[r2SCAN+D3(BJ)] Re3NbS4Se4 [No. 187]: density = 7.741 g/cm³, mean distance to the nearest neighbour = 2.456 Å, lattice constant a = 3.344 Å, lattice constant c = 24.27 Å, mean distance from the Re site to its 6 nearest neighbours = 2.432 Å